{"compound": "amorphous In-Ga oxide (In:Ga = 1:1)", "system": "Ga atom (neighbours O at 1.84, 1.95, 1.97, 1.98 and 2.02 Å; nearest metal Ga at 2.82 Å; 2.48 Å from the defect) at an O vacancy (charge +2; the missing O was bonded to 1 In and 3 Ga; nearest metals In at 2.0 Å, Ga at 2.3 Å, Ga at 2.5 Å, Ga at 2.6 Å and Ga at 2.9 Å)", "method": "r²SCAN", "remark": "not checked against measurements; a learned potential made the glass; without the cell's charged background, about 0.2 eV higher per unit of positive charge; with the core hole its sign may differ", "Ga 1s XPS binding energy shift (initial-state approximation) referenced to the mean of all Ga sites in the defect-free film [eV]": 0.49, "defect-induced initial-state shift in the Ga 1s binding energy of the same atom [eV]": 0.52}
{"compound": "amorphous Ga2O3", "system": "Ga atom (bonded to 4 O; 3.13 Å from the defect) at an O vacancy (charge 0; the missing O was bonded to 3 Ga; nearest metals Ga at 1.1 Å, Ga at 1.7 Å, Ga at 2.6 Å, Ga at 3.1 Å and Ga at 3.5 Å)", "method": "r²SCAN", "remark": "not checked against measurements; a learned potential made the glass; with the core hole its sign may differ", "Ga 1s XPS binding energy shift (initial-state approximation) referenced to the mean of all Ga sites in the defect-free film [eV]": 0.33, "defect-induced initial-state shift in the Ga 1s binding energy of the same atom [eV]": 0.20}
{"compound": "amorphous In-Ga-Zn oxide (In:Ga:Zn = 2:1:1)", "system": "Ga atom (bonded to 4 O; 3.71 Å from the defect) at an O vacancy (charge 0; the missing O was bonded to 3 In and 1 Zn; nearest metals Zn at 1.8 Å, In at 1.9 Å, In at 2.1 Å, In at 2.2 Å and In at 3.6 Å)", "method": "r²SCAN", "remark": "not checked against measurements; a learned potential made the glass; includes a lasting rearrangement of the glass; with the core hole its sign may differ", "Ga 1s XPS binding energy shift (initial-state approximation) referenced to the mean of all Ga sites in the defect-free film [eV]": -0.47, "defect-induced initial-state shift in the Ga 1s binding energy of the same atom [eV]": -0.07}
{"compound": "amorphous In-Ga-Zn oxide (In:Ga:Zn = 2:1:2)", "system": "Ga atom (bonded to 5 O; 2.75 Å from the defect) at an O vacancy holding one H (charge -1; as H on metal; the missing O was bonded to 1 In, 1 Ga and 2 Zn; nearest metals Ga at 1.5 Å, In at 1.9 Å, Zn at 2.2 Å, In at 3.0 Å and In at 3.6 Å)", "method": "r²SCAN", "remark": "not checked against measurements; a learned potential made the glass; metals trap two of the electrons, and in HSE06 such forms are almost never as stable as charge +1; without the cell's charged background, about 0.2 eV higher per unit of positive charge; with the core hole its sign may differ", "Ga 1s XPS binding energy shift (initial-state approximation) referenced to the mean of all Ga sites in the defect-free film [eV]": 0.07, "defect-induced initial-state shift in the Ga 1s binding energy of the same atom [eV]": 0.33}
{"compound": "amorphous 1:1:4 indium-gallium-zinc oxide", "system": "Ga atom (bonded to 4 O; 3.26 Å from the defect) at interstitial H (charge -1; as H on metal; nearest metals In at 1.8 Å, Ga at 2.4 Å, Zn at 2.6 Å, Zn at 2.7 Å and Ga at 3.3 Å)", "method": "r²SCAN", "remark": "not checked against measurements; a learned potential made the glass; usually not the lowest form at this charge; without the cell's charged background, about 0.2 eV higher per unit of positive charge; with the core hole its sign may differ", "Ga 1s XPS binding energy shift (initial-state approximation) referenced to the mean of all Ga sites in the defect-free film [eV]": -0.27, "defect-induced initial-state shift in the Ga 1s binding energy of the same atom [eV]": 0.00}
{"compound": "glassy InGaZnO4", "system": "Ga atom (bonded to 4 O; 2.81 Å from the defect) at an O vacancy holding one H (charge -1; as H on metal; the missing O was bonded to 2 Ga and 1 Zn; nearest metals In at 2.0 Å, In at 2.1 Å, In at 2.4 Å, Ga at 2.8 Å and Ga at 3.5 Å)", "method": "r²SCAN", "remark": "not checked against measurements; a learned potential made the glass; it may ionize in a larger cell; metals trap two of the electrons, and in HSE06 such forms are almost never as stable as charge +1; without the cell's charged background, about 0.2 eV higher per unit of positive charge; with the core hole its sign may differ", "Ga 1s XPS binding energy shift (initial-state approximation) referenced to the mean of all Ga sites in the defect-free film [eV]": -0.29, "defect-induced initial-state shift in the Ga 1s binding energy of the same atom [eV]": -0.46}
{"compound": "amorphous 1:4:1 indium-gallium-zinc oxide", "system": "Ga atom (bonded to 4 O; 3.26 Å from the defect) at interstitial H (charge -1; as a hydroxyl; nearest metals Ga at 2.4 Å, Zn at 2.5 Å, Zn at 2.5 Å, Ga at 2.8 Å and In at 3.0 Å)", "method": "r²SCAN", "remark": "not checked against measurements; a learned potential made the glass; it may ionize in a larger cell; metals trap two of the electrons, and in HSE06 such forms are almost never as stable as charge +1; without the cell's charged background, about 0.2 eV higher per unit of positive charge; with the core hole its sign may differ", "Ga 1s XPS binding energy shift (initial-state approximation) referenced to the mean of all Ga sites in the defect-free film [eV]": 0.17, "defect-induced initial-state shift in the Ga 1s binding energy of the same atom [eV]": 0.12}
{"compound": "amorphous In-Ga oxide (In:Ga = 1:2)", "system": "Ga atom (bonded to 4 O; to 5 O without the defect; 2.21 Å from the defect) at an O vacancy holding one H (charge +1; as H on metal; the missing O was bonded to 2 In and 2 Ga; nearest metals Ga at 1.8 Å, Ga at 2.2 Å, In at 2.3 Å, In at 2.7 Å and Ga at 3.5 Å)", "method": "r²SCAN", "remark": "not checked against measurements; a learned potential made the glass; includes a lasting rearrangement of the glass; without the cell's charged background, about 0.2 eV higher per unit of positive charge; with the core hole its sign may differ", "Ga 1s XPS binding energy shift (initial-state approximation) referenced to the mean of all Ga sites in the defect-free film [eV]": -0.29, "defect-induced initial-state shift in the Ga 1s binding energy of the same atom [eV]": -0.05}
{"compound": "amorphous 1:3:6 indium-gallium-zinc oxide", "system": "Ga atom (bonded to 4 O; 3.03 Å from the defect) at an O vacancy (charge +2; the missing O was bonded to 2 Ga and 2 Zn; nearest metals Zn at 2.4 Å, Ga at 2.4 Å, Zn at 2.5 Å, Ga at 3.0 Å and Zn at 3.1 Å)", "method": "r²SCAN", "remark": "not checked against measurements; a learned potential made the glass; without the cell's charged background, about 0.2 eV higher per unit of positive charge; with the core hole its sign may differ", "Ga 1s XPS binding energy shift (initial-state approximation) referenced to the mean of all Ga sites in the defect-free film [eV]": -0.03, "defect-induced initial-state shift in the Ga 1s binding energy of the same atom [eV]": 0.25}
{"compound": "amorphous In-Ga-Zn oxide (In:Ga:Zn = 1:3:2)", "system": "Ga atom (bonded to 4 O; 3.52 Å from the defect) at interstitial H (charge -1; as a hydroxyl; nearest metals Zn at 2.5 Å, In at 2.7 Å, Ga at 2.8 Å, In at 2.8 Å and In at 3.0 Å)", "method": "r²SCAN", "remark": "not checked against measurements; a learned potential made the glass; metals trap two of the electrons, and in HSE06 such forms are almost never as stable as charge +1; includes a lasting rearrangement of the glass; without the cell's charged background, about 0.2 eV higher per unit of positive charge; with the core hole its sign may differ", "Ga 1s XPS binding energy shift (initial-state approximation) referenced to the mean of all Ga sites in the defect-free film [eV]": 0.15, "defect-induced initial-state shift in the Ga 1s binding energy of the same atom [eV]": 0.09}
{"compound": "amorphous In-Ga-O with In:Ga = 3:1", "system": "Ga atom (bonded to 4 O; 3.19 Å from the defect) at an O vacancy (charge 0; the missing O was bonded to 1 In and 2 Ga; nearest metals Ga at 1.6 Å, Ga at 1.9 Å, In at 2.0 Å, Ga at 3.2 Å and In at 3.2 Å)", "method": "r²SCAN", "remark": "not checked against measurements; a learned potential made the glass; with the core hole its sign may differ", "Ga 1s XPS binding energy shift (initial-state approximation) referenced to the mean of all Ga sites in the defect-free film [eV]": -0.28, "defect-induced initial-state shift in the Ga 1s binding energy of the same atom [eV]": -0.07}
{"compound": "amorphous In-Ga-O with In:Ga = 1:5", "system": "Ga atom (bonded to 5 O; to 4 O without the defect; 3.57 Å from the defect) at interstitial H (charge -1; as a hydroxyl; nearest metals Ga at 2.4 Å, Ga at 2.7 Å, In at 2.7 Å, Ga at 2.9 Å and Ga at 3.6 Å)", "method": "r²SCAN", "remark": "not checked against measurements; a learned potential made the glass; metals trap two of the electrons, and in HSE06 such forms are almost never as stable as charge +1; includes a lasting rearrangement of the glass; without the cell's charged background, about 0.2 eV higher per unit of positive charge; with the core hole its sign may differ", "Ga 1s XPS binding energy shift (initial-state approximation) referenced to the mean of all Ga sites in the defect-free film [eV]": 0.28, "defect-induced initial-state shift in the Ga 1s binding energy of the same atom [eV]": 0.24}